Relaxed structures from a DFT study of Fe on Zn's site at the perfect screw dislocation in ZnSe (F-43m)

They can include metastable forms and reference structures, such as a clean host or a free molecule. Learned potentials proposed many of the starting structures, and made any amorphous part.

The defect in the dipole's cell (FeSe288Zn287, net moment 4 μB), relaxed in r2SCAN:
576
Lattice="21.2817 -19.6264 2.0022 20.5827 19.6264 -2.0039 0 0 16.0278" pbc="T T T"
Zn 30.059 10.235 -0.961
Se 13.79 9.34 -0.815
Zn 13.806 6.885 -0.693
Se 27.723 9.473 -0.748
Zn 16.106 10.157 -0.653
Se 16.103 12.608 -0.661
Se 20.758 9.393 -0.563
Zn 23.065 10.237 -0.589
Zn 25.375 13.524 -0.627
Se 18.459 6.092 -0.52
Se 25.416 6.187 -0.536
Zn 20.761 6.941 -0.485
Se 23.063 12.691 -0.546
Zn 18.407 13.446 -0.544
Se 18.39 15.897 -0.412
Zn 20.685 16.746 -0.369
Se 23.151 2.878 -0.261
Zn 18.484 3.639 -0.333
Zn 25.437 3.745 -0.338
Se 20.605 19.194 -0.104
Se 20.958 -0.43 0.067
Zn 16.345 0.346 0.062
Zn 23.234 0.436 0.066
Se 14.083 -0.511 0.163
Se 27.828 -0.369 0.162
Zn 21.036 -2.879 0.331
Se 5.661 2.92 0.307
Se 25.709 -3.641 0.431
Zn 35.915 3.585 0.435
Zn 14.106 -2.931 0.541
Zn 28.037 -2.85 0.542
Se 33.611 2.728 0.643
Zn 7.931 3.798 0.583
Se 7.963 6.225 0.715
Se 30.399 -6.937 0.805
Zn 11.804 -6.169 0.908
Se 11.8 -3.732 0.937
Zn 31.243 6.941 0.899
Se 32.731 -3.731 1.024
Se 10.295 9.393 0.955
Se 31.229 9.394 1.006
Zn 32.734 -6.169 1.053
Zn 10.31 6.938 1.059
Se 9.468 -6.937 1.158
Se 28.904 6.206 1.229
Zn 12.625 10.173 1.16
Se 12.679 2.725 1.318
Se 14.968 6.05 1.344
Zn 26.552 10.274 1.279
Zn 14.933 13.421 1.332
Zn 7.103 -2.855 1.426
Zn 35.037 -2.931 1.422
Fe 28.896 3.761 1.366
Se 17.275 9.346 1.366
Se 24.24 9.441 1.407
Zn 19.582 10.189 1.436
Se 26.555 12.726 1.352
Se 4.774 -3.644 1.535
Zn 14.981 3.583 1.529
Se 21.938 6.14 1.529
Zn 17.278 6.89 1.462
Zn 24.238 6.99 1.467
Se 19.58 12.643 1.458
Zn 21.885 13.486 1.469
Se 21.864 15.94 1.614
Se 19.674 2.831 1.703
Se 26.607 2.916 1.692
Zn 21.963 3.691 1.716
Se 35.016 -0.511 1.796
Se 6.892 -0.378 1.814
Zn 37.278 0.346 1.901
Zn 2.297 0.435 1.905
Zn 19.79 0.39 2.043
Se 17.516 -0.473 2.088
Se 24.394 -0.4 2.103
Zn 12.789 0.287 2.072
Zn 26.649 0.494 2.12
Zn 8.998 0.633 2.243
Se 20.021 -16.796 2.267
Zn 22.31 -15.935 2.257
Zn 4.485 3.743 2.324
Se 22.287 -13.486 2.44
Se 22.212 -3.688 2.355
Zn 17.567 -2.918 2.366
Zn 24.515 -2.851 2.402
Se 37.122 2.779 2.384
Zn 17.628 -12.736 2.507
Zn 24.587 -12.636 2.503
Zn 19.931 -9.437 2.532
Se 19.929 -6.984 2.51
Zn 22.234 -6.141 2.499
Se 15.275 -3.763 2.536
Se 15.319 -13.576 2.624
Se 17.624 -10.281 2.602
Se 24.589 -10.186 2.561
Se 26.904 -6.899 2.616
Zn 15.284 -6.205 2.635
Se 29.238 -3.631 2.603
Se 9.142 3.006 2.611
Zn 26.901 -9.351 2.687
Se 31.711 -0.457 2.737
Zn 32.443 3.625 2.74
Zn 12.977 -9.454 2.806
Zn 29.232 -6.094 2.771
Se 12.968 -7.006 2.882
Se 32.405 6.083 2.858
Zn 10.65 -2.852 2.968
Zn 31.584 -2.855 3.002
Zn 30.057 10.231 3.046
Se 33.898 -7.005 3.088
Se 11.478 6.087 3.11
Zn 8.301 -6.095 3.201
Se 10.778 -0.452 3.229
Zn 11.525 3.628 3.224
Se 13.789 9.34 3.192
Zn 13.806 6.885 3.314
Zn 27.722 7.007 3.26
Se 27.725 9.454 3.257
Se 16.102 12.607 3.346
Se 36.206 -3.762 3.434
Se 8.306 -3.632 3.371
Se 30.058 2.978 3.381
Se 20.757 9.393 3.444
Zn 16.106 10.157 3.354
Zn 23.064 10.237 3.417
Zn 25.375 13.523 3.379
Se 18.459 6.092 3.487
Se 25.414 6.183 3.468
Zn 20.761 6.94 3.522
Se 23.063 12.691 3.461
Zn 18.407 13.446 3.463
Zn 38.499 -2.919 3.604
Zn 3.584 -2.848 3.572
Se 16.19 2.78 3.586
Se 18.39 15.897 3.595
Zn 20.685 16.746 3.638
Se 23.131 2.873 3.744
Zn 18.483 3.639 3.674
Zn 25.409 3.74 3.663
Zn 29.948 0.605 3.777
Se 38.447 -0.474 3.882
Se 3.464 -0.396 3.876
Zn 33.721 0.283 3.892
Zn 40.721 0.39 3.928
Zn 5.72 0.498 3.868
Se 20.605 19.194 3.903
Se 20.954 -0.434 4.074
Zn 16.345 0.345 4.069
Zn 23.229 0.433 4.073
Se 23.486 -16.751 4.239
Se 14.083 -0.512 4.17
Se 27.825 -0.385 4.171
Zn 18.832 -15.987 4.303
Zn 21.034 -2.882 4.338
Se 5.661 2.92 4.314
Se 18.739 -3.731 4.38
Se 25.704 -3.647 4.439
Zn 35.907 3.582 4.439
Se 18.808 -13.535 4.489
Se 25.762 -13.44 4.507
Zn 21.11 -12.686 4.455
Se 21.106 -10.234 4.532
Se 23.411 -6.937 4.515
Zn 18.756 -6.181 4.512
Zn 14.106 -2.932 4.548
Zn 16.454 -9.471 4.621
Zn 23.413 -9.39 4.558
Se 16.451 -7.021 4.628
Zn 25.722 -6.104 4.596
Zn 28.033 -2.859 4.55
Se 33.603 2.723 4.645
Zn 7.931 3.798 4.59
Zn 14.152 -12.745 4.66
Zn 28.065 -12.603 4.7
Se 28.072 -10.159 4.711
Se 7.963 6.225 4.722
Se 14.138 -10.29 4.782
Se 30.399 -6.938 4.813
Zn 30.406 -9.392 4.925
Zn 11.802 -6.171 4.915
Se 11.799 -3.733 4.944
Zn 31.241 6.935 4.91
Se 32.731 -3.733 5.035
Se 10.295 9.393 4.963
Se 31.226 9.39 5.014
Zn 32.735 -6.17 5.062
Zn 10.311 6.938 5.067
Se 9.466 -6.941 5.165
Zn 12.625 10.172 5.168
Se 12.679 2.725 5.325
Se 28.895 6.22 5.252
Zn 26.554 10.269 5.281
Zn 14.934 13.421 5.339
Zn 7.103 -2.855 5.433
Zn 35.038 -2.932 5.429
Zn 28.86 3.793 5.402
Se 14.968 6.05 5.351
Se 17.275 9.346 5.373
Se 24.24 9.44 5.413
Zn 19.582 10.189 5.443
Se 26.556 12.723 5.357
Se 4.774 -3.645 5.542
Zn 14.981 3.583 5.536
Se 21.939 6.14 5.536
Zn 17.278 6.89 5.469
Zn 24.239 6.99 5.472
Se 19.58 12.643 5.465
Zn 21.885 13.486 5.476
Se 21.864 15.94 5.621
Se 19.669 2.83 5.711
Se 26.591 2.916 5.677
Zn 21.957 3.691 5.725
Se 35.013 -0.511 5.804
Se 6.892 -0.378 5.821
Zn 37.276 0.345 5.908
Zn 2.298 0.435 5.912
Se 17.514 -0.474 6.095
Se 24.395 -0.397 6.109
Zn 12.788 0.286 6.078
Zn 19.788 0.389 6.051
Zn 26.652 0.494 6.122
Zn 8.998 0.632 6.25
Se 20.021 -16.796 6.274
Zn 22.31 -15.935 6.264
Zn 4.486 3.744 6.331
Se 22.287 -13.487 6.447
Se 22.212 -3.688 6.362
Zn 17.566 -2.919 6.373
Zn 24.515 -2.849 6.408
Se 37.118 2.779 6.388
Zn 17.626 -12.737 6.513
Zn 24.587 -12.636 6.51
Zn 19.93 -9.438 6.539
Se 19.928 -6.984 6.517
Zn 22.233 -6.141 6.506
Se 15.274 -3.764 6.543
Se 15.316 -13.578 6.631
Se 17.623 -10.282 6.609
Se 24.589 -10.186 6.568
Se 26.903 -6.899 6.623
Zn 15.283 -6.207 6.642
Se 29.237 -3.634 6.611
Se 9.142 3.006 6.618
Zn 26.9 -9.351 6.694
Se 31.703 -0.449 6.739
Zn 32.454 3.627 6.75
Zn 12.974 -9.455 6.814
Zn 29.233 -6.096 6.779
Se 12.967 -7.008 6.889
Se 32.409 6.085 6.866
Zn 10.65 -2.853 6.975
Zn 31.58 -2.85 7.008
Se 33.899 -7.006 7.096
Se 11.478 6.087 7.118
Zn 30.058 10.233 7.054
Zn 8.301 -6.096 7.207
Se 10.778 -0.453 7.236
Zn 11.525 3.628 7.232
Se 13.79 9.34 7.2
Zn 13.806 6.885 7.321
Zn 27.715 7.023 7.276
Se 27.723 9.466 7.267
Se 36.207 -3.763 7.441
Se 8.306 -3.633 7.378
Se 30.075 3.004 7.377
Zn 16.106 10.157 7.361
Zn 23.065 10.237 7.424
Se 16.102 12.607 7.354
Zn 25.376 13.522 7.384
Se 18.459 6.092 7.494
Se 25.412 6.185 7.476
Zn 20.762 6.94 7.529
Se 20.758 9.393 7.45
Se 23.064 12.691 7.467
Zn 18.407 13.446 7.47
Zn 38.499 -2.919 7.611
Zn 3.584 -2.847 7.579
Se 16.19 2.779 7.594
Se 18.39 15.897 7.602
Zn 20.685 16.746 7.645
Zn 29.931 0.631 7.748
Se 23.135 2.875 7.749
Zn 18.482 3.639 7.682
Zn 25.416 3.743 7.664
Se 38.447 -0.474 7.889
Se 3.463 -0.396 7.883
Zn 33.718 0.287 7.897
Zn 40.721 0.39 7.935
Zn 5.72 0.498 7.875
Se 20.604 19.194 7.91
Se 20.954 -0.433 8.081
Zn 16.345 0.345 8.076
Zn 23.229 0.435 8.079
Se 23.486 -16.751 8.246
Se 14.083 -0.512 8.176
Se 27.825 -0.379 8.175
Zn 18.829 -15.988 8.308
Zn 21.034 -2.881 8.345
Se 5.661 2.92 8.321
Se 18.739 -3.73 8.387
Se 25.705 -3.645 8.445
Zn 35.913 3.582 8.447
Se 18.807 -13.535 8.495
Se 25.762 -13.44 8.514
Zn 21.11 -12.686 8.461
Se 21.106 -10.234 8.539
Se 23.412 -6.936 8.521
Zn 18.756 -6.18 8.519
Zn 16.455 -9.47 8.628
Zn 23.413 -9.39 8.565
Se 16.452 -7.02 8.635
Zn 25.723 -6.103 8.602
Zn 14.106 -2.932 8.555
Zn 28.034 -2.856 8.556
Zn 7.931 3.798 8.597
Zn 14.155 -12.742 8.668
Zn 28.065 -12.603 8.707
Se 28.072 -10.159 8.718
Se 33.611 2.724 8.654
Se 7.963 6.225 8.729
Se 14.139 -10.288 8.789
Se 30.399 -6.938 8.82
Zn 30.407 -9.393 8.932
Zn 11.803 -6.17 8.922
Zn 31.243 6.938 8.916
Se 11.799 -3.733 8.95
Se 32.73 -3.73 9.039
Se 10.295 9.393 8.97
Se 31.227 9.392 9.022
Zn 32.735 -6.168 9.068
Zn 10.311 6.938 9.074
Se 9.467 -6.939 9.172
Zn 12.625 10.174 9.175
Se 12.679 2.725 9.332
Se 28.895 6.226 9.26
Zn 26.552 10.276 9.291
Zn 14.933 13.421 9.346
Zn 7.103 -2.855 9.44
Zn 35.037 -2.932 9.435
Zn 28.861 3.8 9.398
Se 14.969 6.05 9.358
Se 17.275 9.346 9.38
Se 24.24 9.441 9.421
Zn 19.582 10.189 9.45
Se 26.555 12.728 9.365
Se 4.775 -3.645 9.548
Zn 14.981 3.583 9.544
Se 21.938 6.14 9.543
Zn 17.279 6.89 9.476
Zn 24.238 6.99 9.48
Se 19.58 12.643 9.472
Zn 21.886 13.486 9.483
Se 21.864 15.94 9.627
Se 19.672 2.831 9.718
Se 26.593 2.92 9.681
Zn 21.96 3.691 9.731
Se 35.014 -0.511 9.807
Se 6.892 -0.378 9.828
Zn 37.277 0.345 9.914
Zn 2.297 0.435 9.919
Se 17.515 -0.473 10.102
Se 24.396 -0.395 10.115
Zn 12.788 0.287 10.085
Zn 19.789 0.39 10.058
Zn 26.652 0.499 10.127
Se 20.02 -16.795 10.279
Zn 22.309 -15.935 10.27
Zn 8.998 0.632 10.256
Zn 4.485 3.744 10.337
Se 22.213 -3.686 10.369
Zn 17.567 -2.918 10.38
Zn 24.515 -2.847 10.415
Se 37.124 2.779 10.395
Se 22.287 -13.486 10.454
Zn 17.627 -12.736 10.52
Zn 24.587 -12.636 10.517
Zn 19.931 -9.437 10.546
Se 19.929 -6.983 10.524
Zn 22.234 -6.14 10.512
Se 15.275 -3.763 10.55
Se 15.318 -13.578 10.637
Se 17.624 -10.281 10.616
Se 24.589 -10.185 10.575
Se 26.904 -6.898 10.63
Zn 15.283 -6.206 10.649
Se 29.237 -3.631 10.617
Se 9.142 3.006 10.625
Zn 26.901 -9.351 10.701
Zn 12.975 -9.454 10.821
Zn 29.233 -6.094 10.785
Se 31.708 -0.451 10.752
Zn 32.46 3.629 10.754
Se 12.967 -7.007 10.896
Se 32.411 6.087 10.872
Zn 10.651 -2.852 10.982
Zn 31.582 -2.85 11.015
Se 33.898 -7.004 11.103
Se 11.478 6.087 11.124
Zn 30.058 10.235 11.061
Zn 8.302 -6.095 11.214
Se 10.779 -0.453 11.243
Zn 11.524 3.628 11.239
Se 13.79 9.34 11.206
Zn 13.806 6.885 11.328
Zn 27.716 7.027 11.284
Se 27.723 9.47 11.274
Se 36.206 -3.762 11.448
Se 8.306 -3.632 11.385
Se 30.078 3.006 11.369
Zn 16.106 10.157 11.368
Zn 23.065 10.237 11.432
Se 16.103 12.608 11.36
Zn 25.374 13.525 11.392
Se 18.46 6.092 11.501
Se 25.413 6.187 11.483
Zn 20.762 6.94 11.536
Se 20.758 9.393 11.458
Se 23.063 12.691 11.474
Zn 18.408 13.446 11.476
Zn 38.498 -2.918 11.618
Zn 3.584 -2.848 11.585
Se 16.192 2.78 11.602
Se 18.39 15.897 11.609
Zn 29.932 0.633 11.748
Zn 18.486 3.639 11.691
Zn 25.419 3.745 11.672
Zn 20.685 16.746 11.651
Se 23.139 2.876 11.756
Se 38.445 -0.473 11.896
Se 3.463 -0.396 11.889
Zn 33.724 0.285 11.903
Zn 40.719 0.39 11.943
Zn 5.72 0.499 11.881
Se 20.605 19.194 11.917
Se 20.956 -0.432 12.088
Zn 16.346 0.346 12.083
Zn 23.231 0.435 12.086
Se 14.084 -0.511 12.184
Se 27.826 -0.376 12.179
Se 23.485 -16.75 12.253
Zn 18.834 -15.987 12.315
Se 5.661 2.92 12.328
Se 18.74 -3.729 12.394
Zn 21.035 -2.88 12.352
Se 18.809 -13.534 12.502
Se 25.762 -13.44 12.521
Zn 21.111 -12.685 12.468
Se 21.107 -10.233 12.546
Se 23.412 -6.935 12.528
Zn 18.757 -6.179 12.526
Se 25.706 -3.643 12.452
Zn 35.92 3.584 12.452
Zn 16.456 -9.469 12.635
Zn 23.414 -9.388 12.571
Se 16.453 -7.019 12.642
Zn 25.724 -6.101 12.609
Zn 14.106 -2.931 12.562
Zn 28.034 -2.853 12.561
Zn 7.931 3.798 12.604
Zn 14.157 -12.741 12.674
Zn 28.065 -12.602 12.714
Se 28.072 -10.159 12.725
Se 33.62 2.723 12.655
Se 7.963 6.225 12.735
Se 14.14 -10.287 12.796
Se 30.399 -6.937 12.827
Zn 30.407 -9.392 12.939
Zn 11.804 -6.169 12.929
Zn 31.246 6.939 12.924
Se 11.8 -3.732 12.958
Se 32.729 -3.728 13.049
Se 10.295 9.393 12.976
Se 31.228 9.394 13.028
Zn 32.734 -6.167 13.077
Zn 10.31 6.938 13.08
Se 9.468 -6.937 13.179
Zn 12.625 10.173 13.181
Se 12.679 2.725 13.339
Se 28.897 6.231 13.265
Zn 26.551 10.278 13.298
Zn 7.103 -2.854 13.447
Zn 35.037 -2.931 13.443
Zn 28.865 3.804 13.387
Se 14.969 6.05 13.365
Se 17.275 9.346 13.387
Se 24.241 9.44 13.428
Se 26.555 12.73 13.372
Zn 14.934 13.421 13.353
Zn 17.278 6.891 13.483
Zn 24.24 6.989 13.489
Zn 19.582 10.19 13.457
Se 19.58 12.643 13.478
Zn 21.885 13.486 13.49
Se 4.774 -3.643 13.556
Zn 14.981 3.583 13.55
Se 21.939 6.14 13.551
Se 21.864 15.94 13.634
Se 19.678 2.832 13.727
Se 26.599 2.923 13.69
Zn 21.969 3.692 13.741
Se 35.011 -0.511 13.819
Se 6.892 -0.377 13.835
Zn 37.274 0.346 13.923
Zn 2.297 0.435 13.926
Se 17.517 -0.472 14.109
Se 24.399 -0.394 14.122
Zn 12.788 0.287 14.092
Zn 19.791 0.391 14.066
Zn 26.656 0.501 14.134
Se 20.02 -16.795 14.288
Zn 22.309 -15.935 14.278
Zn 8.998 0.633 14.263
Zn 4.485 3.744 14.344
Se 22.214 -3.685 14.376
Zn 17.567 -2.917 14.387
Zn 24.517 -2.845 14.423
Se 37.122 2.78 14.405
Se 22.288 -13.486 14.461
Zn 17.629 -12.735 14.527
Zn 24.588 -12.635 14.524
Se 19.93 -6.982 14.531
Zn 22.235 -6.139 14.52
Se 15.321 -13.576 14.643
Se 17.626 -10.28 14.623
Se 24.59 -10.185 14.582
Zn 19.932 -9.436 14.553
Se 26.904 -6.897 14.636
Se 15.276 -3.762 14.557
Se 29.237 -3.629 14.623
Se 9.142 3.007 14.632
Zn 26.901 -9.35 14.708
Zn 15.284 -6.205 14.656
Zn 32.478 3.628 14.749
Zn 12.976 -9.453 14.827
Zn 29.233 -6.093 14.792
Se 31.702 -0.443 14.767
Se 12.968 -7.006 14.903
Se 32.416 6.088 14.878
Zn 10.651 -2.852 14.989
Zn 31.579 -2.845 15.022
Se 33.899 -7.006 15.109
Se 11.478 6.087 15.131
Zn 8.302 -6.094 15.221
Se 10.778 -0.452 15.25
Zn 11.524 3.628 15.245
Zn 27.719 7.031 15.293
Se 8.306 -3.631 15.392
Se 30.101 3.024 15.355
Se 36.206 -3.762 15.455
Zn 38.499 -2.918 15.625
Zn 3.584 -2.847 15.593
Se 16.191 2.78 15.608
Zn 29.931 0.65 15.769
Se 38.447 -0.473 15.902
Se 3.463 -0.396 15.897
Zn 33.719 0.291 15.917
Zn 40.721 0.39 15.949
Zn 5.72 0.499 15.889
Se 23.486 -16.751 16.26
Zn 18.832 -15.987 16.324
Se 18.741 -3.728 16.401
Se 18.809 -13.534 16.51
Se 25.762 -13.44 16.528
Zn 21.111 -12.685 16.475
Se 23.413 -6.934 16.535
Zn 18.758 -6.179 16.533
Se 21.108 -10.233 16.553
Zn 16.457 -9.468 16.641
Zn 23.414 -9.388 16.578
Se 16.453 -7.018 16.649
Zn 25.725 -6.1 16.616
Zn 14.16 -12.739 16.68
Zn 28.065 -12.603 16.721
Se 28.072 -10.159 16.732
Se 14.142 -10.285 16.802
Zn 30.407 -9.392 16.946
